Calculated properties

Formula; Symmetry; Method; in-plane (ab) electron effective mass [m_0]; m_e* along c [m_0]
KNaPb2As2; P3m1; r²SCAN+rVV10; 0.23; 0.43